ordered HfPtS1.5Se2.5 (P3m1), -1% uniaxial strain parallel to [1-100]
functional: rev-vdW-DF2
E_strain: 0.881 meV per atom
σ_uniaxial (tensile > 0): -1.219 GPa

orthorhombic NiGe (Pnma), -1% biaxial strain in the (001) plane
functional: GGA-PBEsol
remark: doubtful
E_strain: 2.302 meV per atom

rhombohedral BaBiO3 (R-3), +3.6% shear strain between [0001] and [11-20]
functional: r²SCAN
remark: doubtful: the cells may differ in a second way, such as a distortion that only some of them made, so their differences needn't come from the stated change
E_strain: 1.742 meV per atom

MgPbSnTe3 (P3m1), -1.5% uniaxial strain along [0001]
functional: DFT-LDA
E_strain: 0.991 meV per atom
σ_uniaxial (tensile > 0): -0.625 GPa

ordered Cd0.625Hg0.375Se0.75Te0.25 (R3m), +1.5% strain along the [1-100] axis, no transverse cell relaxation
functional: GGA-PBEsol
E_strain: 1.417 meV per atom
σ_uniaxial (tensile > 0): 1.035 GPa

Lu2CCl2 (R-3m), +2% uniaxial strain parallel to [1-100]
functional: rev-vdW-DF2
E_strain: 3.439 meV per atom
σ_uniaxial (tensile > 0): 2.823 GPa

Fe3PtNi4 (C2/m), -4.5% biaxial strain in the (010) plane
functional: PET-OMat-S (machine-learned potential)
E_strain: 31.98 meV per atom
average in-plane normal stress (+ tensile, − compressive): -9.446 GPa

stannite Cu2CdSnS4 (I-42m), -0.5% uniaxial strain along [100]
functional: MACE-MPA-0+D3(BJ) (machine-learned potential)
E_strain: 0.050 meV per atom
σ_uniaxial (tensile > 0): -0.155 GPa

Y3ScO6 (R-3), +4.5% uniaxial strain along [0001]
functional: GGA-PBEsol
E_strain: 11.12 meV per atom
σ_uniaxial (tensile > 0): 6.049 GPa

ordered Mg0.5Zn0.5S0.5Se0.5 (Pm), (001) biaxial strain, ε = +0.8%
functional: r²SCAN
E_strain: 0.906 meV per atom
average in-plane normal stress (+ tensile, − compressive): 0.852 GPa

VS (Pnma), -1.6% uniaxial strain along [100]
functional: SevenNet-l3i5 (machine-learned potential)
E_strain: 1.484 meV per atom
σ_uniaxial (tensile > 0): -2.195 GPa

sphalerite-type cadmium selenide, (110) biaxial strain, ε = +2.4%
functional: PET-OMAD-S (machine-learned potential)
E_strain: 7.806 meV per atom
average in-plane normal stress (+ tensile, − compressive): 1.848 GPa

KV2S2O (P4/mmm), (001) biaxial strain, ε = -0.8%
functional: PET-OMat-S (machine-learned potential)
E_strain: 1.637 meV per atom
average in-plane normal stress (+ tensile, − compressive): -1.717 GPa

Ta6Mo (I4/mmm), (110) biaxial strain, ε = -3%
functional: PET-OMat-S (machine-learned potential)
E_strain: 22.24 meV per atom
average in-plane normal stress (+ tensile, − compressive): -7.267 GPa

ordered K0.6Li0.4NbO3 (P4/mbm), (110) biaxial strain, ε = -1.5%
functional: PET-OMat-S+D3(BJ) (machine-learned potential)
E_strain: 6.662 meV per atom
average in-plane normal stress (+ tensile, − compressive): -5.528 GPa

Zn3P2O8 (P-1), -2.25% uniaxial strain along [010]
functional: MACE-MPA-0 (machine-learned potential)
E_strain: 1.387 meV per atom
σ_uniaxial (tensile > 0): -1.622 GPa

Co4FePtNi12 (P-1), +1% uniaxial strain parallel to [100]
functional: MACE-MPA-0 (machine-learned potential)
E_strain: 0.955 meV per atom
σ_uniaxial (tensile > 0): 2.698 GPa

PbGeSeO6 (P312), +0.75% uniaxial strain along [0001]
functional: GGA-PBEsol
E_strain: 0.269 meV per atom
σ_uniaxial (tensile > 0): 0.900 GPa

TiMnV4Mo2 (Pmmn), -0.8% biaxial strain in the (001) plane
functional: SevenNet-l3i5 (machine-learned potential)
E_strain: 1.218 meV per atom
average in-plane normal stress (+ tensile, − compressive): -1.748 GPa

trigonal Se (P3121), +4.5% uniaxial strain along [11-20]
functional: MACE-MPA-0+D3(BJ) (machine-learned potential)
E_strain: 2.174 meV per atom
σ_uniaxial (tensile > 0): 0.530 GPa

orthorhombic TaNi3, (001) in-plane biaxial strain of -1.5%, no out-of-plane cell relaxation
functional: EAM (force field)
E_strain: 8.420 meV per atom
average in-plane normal stress (+ tensile, − compressive): -7.750 GPa

ordered Cs1.5Rb1.5Bi (P3m1), (0001) biaxial strain, ε = +1.6%
functional: r²SCAN
E_strain: 1.897 meV per atom
average in-plane normal stress (+ tensile, − compressive): 0.354 GPa

Ba2SnTe3 (C2/c), (001) biaxial strain, ε = -1.5%
functional: GGA-PBEsol
E_strain: 3.564 meV per atom
average in-plane normal stress (+ tensile, − compressive): -0.955 GPa

AlWTiHf2N5 (Imm2), +2% strain along the [010] axis, no transverse cell relaxation
functional: PET-OMat-S (machine-learned potential)
E_strain: 6.432 meV per atom
σ_uniaxial (tensile > 0): 9.506 GPa

ordered K0.5Rb2.5AgBr2 (C2/m), -2.25% strain along the [100] axis, no transverse cell relaxation
functional: r²SCAN
E_strain: 1.343 meV per atom
σ_uniaxial (tensile > 0): -0.461 GPa

Pb2ZrSnO6 (Pm), (001) biaxial strain, ε = +1.5%
functional: GGA-PBEsol
E_strain: 4.192 meV per atom
average in-plane normal stress (+ tensile, − compressive): 3.379 GPa

SrNiSO6 (P312), (0001) in-plane biaxial strain of +1%, no out-of-plane cell relaxation
functional: PET-OMAD-S (machine-learned potential)
E_strain: 2.557 meV per atom
average in-plane normal stress (+ tensile, − compressive): 3.535 GPa

GaAl2P3 (Cc), -1% uniaxial strain along [100]
functional: DFT-LDA
E_strain: 0.841 meV per atom
σ_uniaxial (tensile > 0): -1.301 GPa

Ir2Sn2SeS (Pc), +1.2% biaxial strain in the (010) plane
functional: r²SCAN
E_strain: 4.810 meV per atom
average in-plane normal stress (+ tensile, − compressive): 3.208 GPa

Li10SiP2Se12 (P42mc), -0.5% uniaxial strain parallel to [100]
functional: r²SCAN
E_strain: 0.048 meV per atom
σ_uniaxial (tensile > 0): -0.133 GPa

Ti2FeCo2 (Immm), +2% uniaxial strain along [001], other dimensions held
functional: SevenNet-l3i5 (machine-learned potential)
E_strain: 3.502 meV per atom
σ_uniaxial (tensile > 0): 4.083 GPa

zinc-blende ZnO, shear strain of +3.38% between the [110] and [001] directions
functional: PBEsol+D3
E_strain: 2.101 meV per atom
shearing stress (τ): 1.923 GPa